Simulation summary

crystal	system	method	remark	A(⁹¹Zr) principal value (smallest in magnitude) [MHz]	⁹¹Zr principal hyperfine coupling constant of intermediate magnitude [MHz]	⁹¹Zr hyperfine interaction tensor eigenvalue of greatest magnitude [MHz]
baddeleyite (zirconium oxide)	Va_{O}–Va_{O} center, charge +1, spin 1/2, on the O site with 4 Zr at a mean 2.21 Å and the O site with 3 Zr at a mean 2.09 Å, about C1 symmetry, nucleus: Zr with 6 O at 2.05 to 2.18 Å, 4.14 Å from the atom with the most spin	HSE06	hardly checked against measurements for such a metal; much of the isotropic part may be the PAW potential's error; the isotropic part is numerically unsure by about 3 MHz; the orbital term is left out, and may be large; the isotropic part lacks core polarization	-40.6	-45.4	-69.4